Simulation summary

Compound & Space group & System & experimental value & Method & Remark & Result \\
\hline
AlGa$_{2}$In$_{3}$P$_{6}$ & Cm, no. 8 & uniaxial strain ∥ [100]: +2% & - & DFT (PBEsol) & - & hole mass (harmonic mean over directions) 0.189 m_e; energy relative to the unstrained cell 3.384 meV/atom; uniaxial stress, positive in tension 2.436 GPa \\
Sb$_{2}$Te$_{3}$ & - & 2D form & - & DFT (r2SCAN) & doubtful & hole mass (harmonic mean over directions) 0.382 m_e \\
alpha-Si3N4 & P31c & +1% biaxial strain in the (0001) plane, other dimensions held & - & PBE+D3(BJ) & - & hole mass (harmonic mean over directions) 1.412 m_e \\
Ga$_{7}$P$_{6}$As & R3m, no. 160 & - & - & DFT (PBEsol) & - & hole mass (harmonic mean over directions) 0.228 m_e \\
CdMg$_{3}$O$_{4}$ & Pm-3m, no. 221 & under biaxial strain of -1.5% in the (111) plane & - & DFT (r2SCAN) & doubtful & hole mass (harmonic mean over directions) 0.720 m_e \\
W3MoS8 & P-6m2 & +2.4% biaxial strain in the (0001) plane & - & GFN1-xTB (tight binding) & - & hole mass (harmonic mean over directions) 0.631 m_e; energy relative to the unstrained cell 13.33 meV/atom; mean in-plane stress, positive in tension 5.001 GPa \\
SnPbO2 & Cmc21 & - & - & MS2 & - & hole mass (harmonic mean over directions) 1.278 m_e \\
Pt3ZnO6 & Cmmm & +1% uniaxial strain along [100] & - & DFT (r2SCAN) & doubtful & hole mass (harmonic mean over directions) 0.869 m_e \\
AlB$_{3}$N$_{4}$ & Pm, no. 6 & - & - & DFT (PBEsol) & doubtful & hole mass (harmonic mean over directions) 0.946 m_e \\
TiO2 & Pnma & +2.25% shear strain between [100] and [010] & unstrained TiO2 (anatase, I41/amd): hole mass 0.8 m_e (298 K) & PBEsol+U & - & hole mass (harmonic mean over directions) 3.024 m_e \\
GeSi$_{5}$N$_{8}$ & Pm, no. 6 & - & - & DFT (PBEsol) & - & hole mass (harmonic mean over directions) 1.064 m_e \\
MgZn4O5 & P63mc & - & - & DFT (PBE) & - & hole mass (harmonic mean over directions) 0.857 m_e \\